First-principles data

[rev-vdW-DF2//r2SCAN+rVV10] bare W(110), bis(cyclopentadienyl)dimethylhafnium adsorbed on a full inhibitor layer of butylphosphonic acid (bound by BuPO3H2 → PC4H10O3* + ½ H2; 5.4 per nm²), less one molecule per cell,, 1.48 nm² cell (remark: not checked against measurements; its electronic state is in doubt; the reference layer relaxed to a lower form): molecular E_ads, negative for exothermic adsorption = -0.46 eV
[optB88-vdW//r2SCAN+rVV10] amorphous Si3N4 with 4.3 NH2 and 4.3 NH per nm², tricarbonyl(1,3-cyclohexadiene)ruthenium adsorbed on a full inhibitor layer of acetic acid (bound by AcOH + NH2* → C2H3O2* + NH3; 4.3 per nm²), less one molecule per cell,, 1.16 nm² cell (remark: not checked against measurements; one patch of a glass that a learned potential made; the slab has a lower form): molecular E_ads, negative for exothermic adsorption = -0.97 eV
[rev-vdW-DF2//r2SCAN+rVV10] bare Ru(0001), bis(cyclopentadienyl)dimethylhafnium adsorbed on a full inhibitor layer of pyridine (bound by pyridine → pyridine*; 2.5 per nm²), 1.57 nm² cell (remark: not checked against measurements): molecular E_ads, negative for exothermic adsorption = -0.67 eV
[rev-vdW-DF2//r2SCAN+rVV10] amorphous Al2O3 with 7.2 OH per nm², tricarbonyl(trimethylenemethane)ruthenium adsorbed on a full inhibitor layer of aniline (bound by aniline + OH* → C6H6N* + H2O; 4.5 per nm²), less one molecule per cell,, 1.11 nm² cell (remark: not checked against measurements; one patch of a glass that a learned potential made; the slab has a lower form): molecular E_ads, negative for exothermic adsorption = -0.43 eV
[r2SCAN+rVV10] a-TiO2 (4.1 OH/nm²), tricarbonyl(trimethylenemethane)ruthenium adsorbed on a full inhibitor layer of bis(dimethylamino)dimethylsilane (bound by SiMe2(NMe2)2 + H* → SiC4H12N* + C2H7N; 2.0 per nm²), in-plane cell area 1.46 nm² (remark: not checked against measurements; one patch of a glass that a learned potential made): molecular E_ads, negative for exothermic adsorption = -0.62 eV
[rev-vdW-DF2//r2SCAN+rVV10] TiN(100) (clean surface), RuO4 adsorbed on a full inhibitor layer of ethanol (bound by EtOH → C2H5O* + ½ H2; 6.7 per nm²), less one molecule per cell,, in-plane cell area 1.78 nm² (remark: not checked against measurements): molecular E_ads, negative for exothermic adsorption = -5.25 eV
[rev-vdW-DF2//r2SCAN+rVV10] bare TiSi2 (C54) (001), tetrakis(dimethylamido)hafnium adsorbed on a full inhibitor layer of bis(dimethylamino)dimethylsilane (bound by SiMe2(NMe2)2 → SiC4H12N* + C2H6N*; 1.3 per nm²), less one molecule per cell,, in-plane cell area 1.57 nm² (remark: not checked against measurements; includes a rearrangement of the surface; the slab has a lower form): molecular E_ads, negative for exothermic adsorption = -2.91 eV
[rev-vdW-DF2//r2SCAN+rVV10] H-covered Co(0001) (1 ML, fcc sites), aniline adsorbed, in-plane cell area 0.84 nm² (remark: not checked against measurements): molecular E_ads, negative for exothermic adsorption = -0.63 eV
[rev-vdW-DF2//r2SCAN+rVV10] bare Mo(110) surface, tricarbonyl(cycloheptatriene)molybdenum adsorbed on a full inhibitor layer of butylphosphonic acid (bound by BuPO3H2 → PC4H10O3* + ½ H2; 5.9 per nm²), in-plane cell area 1.54 nm² (remark: not checked against measurements): molecular E_ads, negative for exothermic adsorption = -0.43 eV
[r2SCAN+rVV10] a-SiO2 (4.1 OH/nm²), tricarbonyl(trimethylenemethane)ruthenium adsorbed on a full inhibitor layer of pivalic acid (bound by tBuCOOH + OH* → C5H9O2* + H2O; 2.8 per nm²), less one molecule per cell,, in-plane cell area 1.45 nm² (remark: not checked against measurements; one patch of a glass that a learned potential made; the slab has a lower form): molecular E_ads, negative for exothermic adsorption = -0.72 eV
[r2SCAN+rVV10] bare Cu(111), bis(ethylcyclopentadienyl)ruthenium adsorbed on a full inhibitor layer of HCOOH (bound by HCOOH → CHO2* + ½ H2; 6.7 per nm²), 1.48 nm² cell (remark: not checked against measurements): molecular E_ads, negative for exothermic adsorption = -0.99 eV
[optB88-vdW//r2SCAN+rVV10] Cu2O(100) with 5.6 bridging OH per nm² (a model of copper's native oxide), bis(ethylcyclopentadienyl)ruthenium adsorbed on a full inhibitor layer of (dimethylamino)trimethylsilane (bound by SiMe3(NMe2) + H* → SiC3H9* + C2H7N; 2.8 per nm²), less one molecule per cell,, 1.43 nm² cell (remark: not checked against measurements): molecular E_ads, negative for exothermic adsorption = -1.07 eV
[HSE06-D3(BJ)//r2SCAN+rVV10] amorphous MoO3 slab with a surface OH density of 4.1 per nm², modeling the native oxide on molybdenum, MoCl5 adsorbed on a full inhibitor layer of 3-hexyne (bound by hexyne + H* → C6H11*; 2.7 per nm²), less one molecule per cell,, in-plane cell area 1.46 nm² (remark: not checked against measurements; one patch of a glass that a learned potential made): molecular E_ads, negative for exothermic adsorption = -0.53 eV
[rev-vdW-DF2//r2SCAN+rVV10] a-HfO2 (6.7 OH/nm²), methoxo(methyl)bis(methylcyclopentadienyl)hafnium adsorbed on a full inhibitor layer of trimethoxy(propyl)silane (bound by Si(nPr)(OMe)3 + H* → SiC5H13O2* + CH4O; 2.5 per nm²), in-plane cell area 1.19 nm² (remark: not checked against measurements; one patch of a glass that a learned potential made): molecular E_ads, negative for exothermic adsorption = -0.72 eV
[ωB97M-V//r2SCAN+rVV10] amorphous WO3 surface bearing 4.1 OH groups per square nanometer, a model of the native oxide on W metal, MoO2Cl2 adsorbed on a full inhibitor layer of butanethiol (bound by BuSH + OH* → C4H9S* + H2O; 4.1 per nm²), less one molecule per cell,, in-plane cell area 1.46 nm² (remark: not checked against measurements; includes a rearrangement of the surface; one patch of a glass that a learned potential made): molecular E_ads, negative for exothermic adsorption = -0.89 eV